DFT results

Ni6SiO8 [Fm-3m] (start: HSE06) was studied in G0W0@HSE06, where its G0W0 quasiparticle band gap with an HSE06 starting point equals 5.62 eV, its spin-conserving Eg^dir (G0W0/HSE06) equals 5.78 eV, its CBM spin splitting ΔE_CBM (G₀W₀/HSE06) equals 0.00 eV and its VBM spin splitting (G0W0, HSE06 starting point) equals 0.00 eV.
Within G0W0@HSE06, tetragonal spinel CuCr2O4 (start: HSE06) is found to have a G0W0 quasiparticle band gap with an HSE06 starting point of 2.70 eV, a spin-conserving Eg^dir (G0W0/HSE06) of 2.78 eV, a CBM spin splitting ΔE_CBM (G₀W₀/HSE06) of 1.40 eV and a VBM spin splitting (G0W0, HSE06 starting point) of 1.13 eV.
Within G0W0@HSE06, alpha-CrO2H [#166] (start: HSE06) is found to have a G0W0 quasiparticle band gap with an HSE06 starting point of 5.58 eV, a spin-conserving Eg^dir (G0W0/HSE06) of 5.67 eV, a CBM spin splitting ΔE_CBM (G₀W₀/HSE06) of 0.00 eV and a VBM spin splitting (G0W0, HSE06 starting point) of 0.00 eV. In experiments on CrO2H (phase not stated), the optical gap is 3.0 eV (n-type inner layer of passive film on Cr, pH 8.5 buffer, photocurrent spectroscopy).
Within G0W0@HSE06, hexagonal manganese oxide (MnO) [#194] (start: HSE06) is found to have a G0W0 quasiparticle band gap with an HSE06 starting point of 2.83 eV, a spin-conserving Eg^dir (G0W0/HSE06) of 3.08 eV, a CBM spin splitting ΔE_CBM (G₀W₀/HSE06) of 0.00 eV and a VBM spin splitting (G0W0, HSE06 starting point) of 0.00 eV. Measurements on MnO (Fm-3m) find a band gap of 3.6 eV (298 K).
cubic perovskite KCoF3 (start: HSE06) was studied in G0W0@HSE06, where its G0W0 quasiparticle band gap with an HSE06 starting point equals 7.62 eV, its spin-conserving Eg^dir (G0W0/HSE06) equals 7.67 eV, its CBM spin splitting ΔE_CBM (G₀W₀/HSE06) equals 0.00 eV and its VBM spin splitting (G0W0, HSE06 starting point) equals 0.00 eV.
O3-KCrS2 (start: HSE06) was studied in G0W0@HSE06, where its G0W0 quasiparticle band gap with an HSE06 starting point equals 3.40 eV, its spin-conserving Eg^dir (G0W0/HSE06) equals 3.63 eV, its CBM spin splitting ΔE_CBM (G₀W₀/HSE06) equals 0.18 eV and its VBM spin splitting (G0W0, HSE06 starting point) equals 0.17 eV.
Within G0W0@HSE06, triclinic iron tantalum oxide (Fe3TaO6) [#1] (start: HSE06) is found to have a G0W0 quasiparticle band gap with an HSE06 starting point of 1.61 eV, a spin-conserving Eg^dir (G0W0/HSE06) of 1.77 eV, a CBM spin splitting ΔE_CBM (G₀W₀/HSE06) of 1.73 eV and a VBM spin splitting (G0W0, HSE06 starting point) of 0.18 eV.
monoclinic chromium vanadium oxide (CrVO4) [#9] (start: HSE06) was studied in G0W0@HSE06, where its G0W0 quasiparticle band gap with an HSE06 starting point equals 2.00 eV, its spin-conserving Eg^dir (G0W0/HSE06) equals 2.19 eV, its CBM spin splitting ΔE_CBM (G₀W₀/HSE06) equals 0.09 eV and its VBM spin splitting (G0W0, HSE06 starting point) equals 1.17 eV. Experiment gives CrVO4 (phase II) a band gap of 2.6 eV.
Within G0W0@HSE06, CdNi2O3 [P-3m1] (start: HSE06) is found to have a G0W0 quasiparticle band gap with an HSE06 starting point of 2.65 eV, a spin-conserving Eg^dir (G0W0/HSE06) of 2.65 eV, a CBM spin splitting ΔE_CBM (G₀W₀/HSE06) of 0.00 eV and a VBM spin splitting (G0W0, HSE06 starting point) of 0.13 eV.
monoclinic chromium oxide (CrO) [#12] (start: HSE06) was studied in G0W0@HSE06, where its G0W0 quasiparticle band gap with an HSE06 starting point equals 3.61 eV, its spin-conserving Eg^dir (G0W0/HSE06) equals 3.80 eV, its CBM spin splitting ΔE_CBM (G₀W₀/HSE06) equals 0.00 eV and its VBM spin splitting (G0W0, HSE06 starting point) equals 0.00 eV.
Within G0W0@HSE06, tetragonal rubidium lithium manganese oxide (RbLiMnO2) [#119] (start: HSE06) is found to have a G0W0 quasiparticle band gap with an HSE06 starting point of 3.41 eV, a spin-conserving Eg^dir (G0W0/HSE06) of 3.64 eV, a CBM spin splitting ΔE_CBM (G₀W₀/HSE06) of 0.00 eV and a VBM spin splitting (G0W0, HSE06 starting point) of 0.00 eV.
CdMnO2 [C2/m] (start: HSE06) was studied in G0W0@HSE06, where its G0W0 quasiparticle band gap with an HSE06 starting point equals 1.68 eV, its spin-conserving Eg^dir (G0W0/HSE06) equals 1.85 eV, its CBM spin splitting ΔE_CBM (G₀W₀/HSE06) equals 0.00 eV and its VBM spin splitting (G0W0, HSE06 starting point) equals 0.00 eV.
monoclinic cadmium manganese oxide (Cd3Mn2O5) [#12] (start: HSE06) was studied in G0W0@HSE06, where its G0W0 quasiparticle band gap with an HSE06 starting point equals 1.45 eV, its spin-conserving Eg^dir (G0W0/HSE06) equals 1.63 eV, its CBM spin splitting ΔE_CBM (G₀W₀/HSE06) equals 0.00 eV and its VBM spin splitting (G0W0, HSE06 starting point) equals 0.00 eV.
Within G0W0@HSE06, CdMn2O3 [Imm2] (start: HSE06) is found to have a G0W0 quasiparticle band gap with an HSE06 starting point of 1.56 eV, a spin-conserving Eg^dir (G0W0/HSE06) of 1.56 eV, a CBM spin splitting ΔE_CBM (G₀W₀/HSE06) of 0.00 eV and a VBM spin splitting (G0W0, HSE06 starting point) of 0.00 eV.
Within G0W0@HSE06, orthorhombic ZnMn2OF4 [#44] (start: HSE06) is found to have a G0W0 quasiparticle band gap with an HSE06 starting point of 5.64 eV, a spin-conserving Eg^dir (G0W0/HSE06) of 5.96 eV, a CBM spin splitting ΔE_CBM (G₀W₀/HSE06) of 0.00 eV and a VBM spin splitting (G0W0, HSE06 starting point) of 0.00 eV.
Within G0W0@HSE06, FeCrF6 [R-3] (start: HSE06) is found to have a G0W0 quasiparticle band gap with an HSE06 starting point of 6.01 eV, a spin-conserving Eg^dir (G0W0/HSE06) of 6.01 eV, a CBM spin splitting ΔE_CBM (G₀W₀/HSE06) of 2.38 eV and a VBM spin splitting (G0W0, HSE06 starting point) of 1.68 eV.